First-principles data

Mo self-diffusion along the Σ5 (310)[001] symmetric tilt grain boundary in bcc Mo was studied in DFT-PBEsol (remark: the same calculation in r2SCAN missed its lab check), where its energy required to form a Mo vacancy equals 2.02 eV and its Mo self-interstitial formation energy equals 1.99 eV.